rev-vdW-DF2 on r²SCAN+rVV10 geometries predicts that the reaction Hf-O + NH3 → Hf-NH2 + H-O of one molecule with one Hf-O bond in Hf₂Si₂O₅N₂ (amorphous) (at one 2.33 Å bond picked as typical, with the attacked Hf bonded to 5 O and 2 N, and the leaving O to 1 Si and 2 Hf at angles of 87° and 108° to the bond) (remark: barely checked against measurements; a learned potential made the glass; other bonds change too; probably about 0.2 eV too low, to judge by coupled cluster on molecules; the search is unsure in glasses with a metal; includes the molecule's move from another atom, where it may react more easily; the attacked bond doesn't fully break) has an activation barrier (from the molecule's lowest state beside the bond) of 1.35 eV.
DFT (r2SCAN) gives a Zn atom (bonded to 4 O; 3.62 Å from the defect) at an O vacancy holding one H (charge -1; as H on metal; the missing O was bonded to 1 Ga and 2 Zn; nearest metals Zn at 1.5 Å, Zn at 2.1 Å, Ga at 2.7 Å, Ga at 2.9 Å and Ga at 3.4 Å) in amorphous Ga-Zn oxide (Ga:Zn = 1:1) (remark: not checked against measurements; a learned potential made the glass; metals trap two of the electrons; without the cell's charged background, about 0.2 eV higher per unit of positive charge; with the core hole its sign may differ) an initial-state Zn 1s binding-energy shift (relative to its element's mean in the defect-free film) of -0.12 eV and an initial-state Zn 1s binding-energy shift (relative to the same atom without the defect) of -0.09 eV.
ωB97X-D3(BJ) gives the product complex of the gas-phase reaction CoCp(CO)2 + SiH(OSiH3)3 → CoH(CO)2 + Si(OSiH3)3(cyclo[CHCHCHCHCH]) (singlet; second reactant: a molecular model of a hydride; surface modeled: silica) an entropy at 298 K and 1 bar relative to the separated reactants of -215.3 J/(mol K) and a total Hirshfeld charge on the first reactant's atoms of 0.09 e.
ωB97M-V/SMD//B3LYP-D4 gives the second saddle point on the path by which HF and H₃O⁺ together cleave the Si–N bond of the SiCN model compound SiF₃-NHSi(CH₃)₃ in water (3 further explicit waters, etchant at 1 mol/L, its parts already together, associative path; at this point: Si-N breaks) a Si-N Wiberg bond order (bond to the leaving group) of 0.06, an intrinsic atomic orbital charge on the central Si of 2.19 e and an intrinsic atomic orbital charge on the leaving N of -1.00 e.
DFT (r2SCAN) predicts that an In atom (with a share of the trapped electrons; neighbours O at 2.15, 2.19, 2.20 and 2.57 Å; nearest metal In at 2.93 Å; 1.46 Å from the defect) at an O vacancy (charge 0; the missing O was bonded to 2 In and 1 Ga; nearest metals In at 1.5 Å, In at 2.0 Å, Ga at 2.1 Å, Ga at 3.2 Å and Zn at 3.4 Å) in amorphous In-Ga-Zn oxide (In:Ga:Zn = 2:1:2) (remark: a learned potential made the glass) has a gain of s electrons in the atom's sphere (relative to the same atom without the defect) of 0.13.
r²SCAN+rVV10 predicts that the reaction O-H* + O-SiMe2(NMe2)* → (O)2SiMe2* + HNMe2 (later ligand exchange; following O-H* + SiMe2(NMe2)2 → O-SiMe2(NMe2)* + HNMe2; the grafted Si is bonded to one O of the surface) on a-InGaZnO₄ surface, OH coverage 6.9 nm⁻² (1.16 nm² cell) (remark: this method missed its lab check on barriers; a higher saddle may lie on the way; may be largely strain; one patch of a glass that a learned potential made; other bonds change too; the path ends above the lowest product, and the step's own rise may be far lower; the saddle covers only part of the step) has an overall barrier (largest rise from any state to a later one, desorption included) of 1.19 eV.
r²SCAN+rVV10 predicts that a vacuum-separated ZrO₂ (011) slab containing 8 cation planes and constructed from the non-centrosymmetric orthorhombic structure (space group Pca2_1) (polar axis c, with 3 × (O replaced by 2 F) on each face per 38 Å² cell) (remark: not checked against measurements) has a mean bond length of F bound to 3 cations (at the polarization's positive face) of 2.24 Å and a mean Bader charge of F bound to 3 cations (at the polarization's positive face) of -0.77 e.
r²SCAN on HSE06 geometries gives the Hf–Ge complex (Hf_Al–Ge_Al) in alpha-alumina (charge +1, spin 1/2, about C3 symmetry, nucleus: Ge with 3 O at 1.83 Å, part of the defect and with the most spin) (remark: this charge is never the stable one) a quadrupole coupling eQVzz/h of ⁷³Ge of 15.9 MHz and a net spin on the atom (in its Voronoi cell) of 0.398 electrons.